First-principles data

BiCrF6 in R-3, Bi_Cr^{0}, supercell of 32 atoms / r²SCAN+rVV10 / net μ_spin per cell: 9 μB / highest spin moment of any atom: 2.533 μB
CsF4Fe in P4/nmm, V_Fe^{0}, supercell of 24 atoms / PBEsol+SOC (remark: not the ground state) / net μ_spin per cell: 13.95 μB / highest spin moment of any atom: 4.133 μB / maximum absolute m_orb over all atomic sites: 0.013 μB
beta-lithium hexafluorovanadate(III), Vac_F^{0} (site 1 of 9), supercell of 60 atoms / WC / net μ_spin per cell: 13 μB / highest spin moment of any atom: 1.776 μB
Ba2O18Ru7 in P-1, Mn_Ru (site 3 of 4), substitution level 1/7 / HSE06 hybrid DFT (remark: doubtful) / net μ_spin per cell: 5 μB / highest spin moment of any atom: 2.932 μB
LiLa2FeO6 in R-3, Bi substituting for Li, 1 in 4 / vdW-DF (remark: not the ground state) / net μ_spin per cell: 14 μB / highest spin moment of any atom: 3.052 μB
Fe3S4Tl2 in C2/m, Fe_Tl^{0}, supercell of 36 atoms / sX-LDA / net μ_spin per cell: 51 μB / highest spin moment of any atom: 3.821 μB
CrO5PZn in P-1, Li_i^{0}, supercell of 32 atoms / r2SCAN meta-GGA (remark: doubtful: the moment doesn't fit the electron count, so bands are partly filled on this k-mesh) / net μ_spin per cell: 0.798 μB / highest spin moment of any atom: 2.960 μB
NaBa2Ni3O6 in Fmmm, neutral Ba vacancy (8-fold site), 24-atom cell / DFT (PBEsol) / net μ_spin per cell: 4 μB / highest spin moment of any atom: 0.526 μB
BaF6InV in P3m1, Cu_i^{0}, supercell of 27 atoms / HLE17 / net μ_spin per cell: 7 μB / highest spin moment of any atom: 2.245 μB
Cu2FeSe4Si in Fmm2, Al_Si, substitution level 1/4 / HSE06 hybrid DFT (remark: doubtful) / net μ_spin per cell: 0.000 μB / highest spin moment of any atom: 3.449 μB
tribarium silicate in I4/mcm, Ir_Si, substitution level 1/4 / PBEsol+SOC / net μ_spin per cell: 1.021 μB / highest spin moment of any atom: 0.562 μB / maximum absolute m_orb over all atomic sites: 0.837 μB
Ba3SrTa2O9 in P-3m1, Cs substituting for Ba (12-fold site), 11.1% Cs / DFT-LDA / net μ_spin per cell: 0.999 μB / highest spin moment of any atom: 0.087 μB
Mo3S6Se2W in Imm2, H_i^{0}, supercell of 24 atoms / DFT-LDA (remark: doubtful) / net μ_spin per cell: 0.000 μB / highest spin moment of any atom: 0.000 μB
MgO2Zn in P-4m2, V_Mg^{0}, supercell of 32 atoms / r2SCAN meta-GGA (remark: doubtful: the run may have ended in a false, metastable or unconverged electronic or spin state) / net μ_spin per cell: 0.000 μB / highest spin moment of any atom: 0.458 μB
Zn3S2Te in P3m1, I substituting for S (site 1 of 2), 25% I / revTPSS (remark: doubtful: the moment doesn't fit the electron count, so bands are partly filled on this k-mesh) / net μ_spin per cell: 0.858 μB / highest spin moment of any atom: 0.210 μB
nickel tantalate in P4_2/mnm, Na_Ta, substitution level 1/8 / r2SCAN meta-GGA / net μ_spin per cell: 4 μB / highest spin moment of any atom: 1.002 μB